Formula & Space group & Method & Shear modulus G [GPa] & Young's modulus E [GPa] & observed \\
\hline
AlSb$_{2}$Ti$_{4}$ & I4/mcm & r²SCAN & 55 & 137 & - \\
Fe$_{2}$Ge & P$\bar{3}$m1 & r²SCAN & 29 & 83 & - \\
Sc$_{5}$SiTe$_{5}$ & C2/m & r2SCAN+rVV10 & 40 & 99 & - \\
FeB-type manganese monoboride & - & r²SCAN & 194 & 471 & - \\
magnesium cyanamide (MgCN$_{2}$) & I$\bar{4}$2d & r²SCAN & 17 & 48 & - \\
Cu$_{2}$InBS$_{4}$ & I$\bar{4}$ & r²SCAN & 39 & 103 & - \\
C$_{4}$N$_{4}$Te & P2$_{1}$2$_{1}$2$_{1}$ & r2SCAN+rVV10 & 6 & 16 & - \\
manganese bismuth telluride (Bi$_{2}$MnTe$_{4}$) & R$\bar{3}$m & r2SCAN+rVV10 & 19 & 47 & - \\
Magnéli phase O$_{17}$V$_{9}$ & - & r2SCAN+U & 105 & 271 & - \\
YNi4P2 & P42/mnm & r²SCAN & 85 & 220 & - \\
tialite (aluminum titanate) & - & r²SCAN & 105 & 268 & Young's modulus = 17 GPa (ceramic) \\
Li3Cu13 & Im-3m & r²SCAN & 43 & 116 & - \\